Calculated properties

tetragonal rutile tin(IV) oxide, arsenic replacing oxygen (AsO)
functional: r²SCAN
distance from the As atom to its nearest neighbour, Sn (charge 0): 2.37 Å
displacement of the As atom from the lattice site (charge 0): 0.60 Å